Computed values

- 3R graphite (carbon), (0001) in-plane biaxial strain of -1.6%: r2SCAN+rVV10 energy relative to the unstrained cell 19.04 meV/atom, mean in-plane stress, positive in tension -22.34 GPa
- hafnium germanate (space group Cmmm, no. 65), (001) in-plane biaxial strain of +3%: rMS-RPBEl energy relative to the unstrained cell 17.99 meV/atom, mean in-plane stress, positive in tension 9.149 GPa
- SrMg<sub>2</sub>P<sub>2</sub> (space group P-3m1, no. 164), +2.4% [0001] uniaxial strain: LDA energy relative to the unstrained cell 3.741 meV/atom, uniaxial stress, positive in tension 2.237 GPa
- InAlSb2 (space group R3m), -1.5% biaxial strain in the (0001) plane: r²SCAN energy relative to the unstrained cell 4.948 meV/atom, mean in-plane stress, positive in tension -1.688 GPa
- zinc-blende mercury telluride, (110) plane strained biaxially by +1.5%, remaining dimensions unchanged: r²SCAN energy relative to the unstrained cell 4.370 meV/atom, mean in-plane stress, positive in tension 1.272 GPa
- Mg<sub>2</sub>Cd<sub>3</sub>SSe<sub>4</sub> (space group R3m, no. 160), (0001) in-plane biaxial strain of -1.5%: r²SCAN energy relative to the unstrained cell 3.446 meV/atom, mean in-plane stress, positive in tension -1.375 GPa
- anatase-type TaNO, (001) in-plane biaxial strain of +0.75%: PET-OMAD-S (machine-learned potential) energy relative to the unstrained cell 1.550 meV/atom, mean in-plane stress, positive in tension 2.585 GPa
- Hf<sub>2</sub>GeN<sub>4</sub> (space group I-42d, no. 122), -2.4% [001] uniaxial strain: r2SCAN+D3(BJ)-ATM+SOC energy relative to the unstrained cell 6.248 meV/atom, uniaxial stress, positive in tension -6.749 GPa
- Rh<sub>3</sub>Ag<sub>2</sub>Sb (space group P-3m1, no. 164), (0001) in-plane biaxial strain of -2.4%: PET-OMAD-S (machine-learned potential) energy relative to the unstrained cell 20.41 meV/atom, mean in-plane stress, positive in tension -9.052 GPa
- Hg2GeSiAs4 (space group I-4), -1% uniaxial strain along [001]: GGA-PBEsol energy relative to the unstrained cell 0.365 meV/atom, uniaxial stress, positive in tension -0.472 GPa
- L12 MnPt<sub>3</sub> (space group Pm-3m, no. 221), (111) in-plane biaxial strain of -1%: MACE-MPA-0 (machine-learned potential) energy relative to the unstrained cell 4.221 meV/atom, mean in-plane stress, positive in tension -4.606 GPa
- VIr<sub>3</sub> (space group Pm-3m, no. 221), +3% [001] uniaxial strain, lateral dimensions fixed: SevenNet-l3i5 (machine-learned potential) energy relative to the unstrained cell 16.96 meV/atom, uniaxial stress, positive in tension 12.35 GPa
- MoSnO<sub>4</sub> (space group P2<sub>1</sub>3, no. 198), (001) in-plane biaxial strain of +3%: r2SCAN+SOC energy relative to the unstrained cell 3.476 meV/atom, mean in-plane stress, positive in tension 0.978 GPa
- ZrSi2CGe2 (space group Imm2), +1.5% biaxial strain in the (100) plane: GGA-PBEsol (remark: doubtful) energy relative to the unstrained cell 6.215 meV/atom
- Mo<sub>2</sub>Ru<sub>3</sub>Ni (space group P3m1, no. 156), [11-20]–[1-100] shear strain: +2.25%: PET-OMat-S (machine-learned potential) energy relative to the unstrained cell 1.748 meV/atom, shear stress 1.804 GPa
- TlInCl<sub>3</sub> (space group R3, no. 146), (0001) in-plane biaxial strain of +1.5%: GGA-PBEsol energy relative to the unstrained cell 0.765 meV/atom, mean in-plane stress, positive in tension 0.266 GPa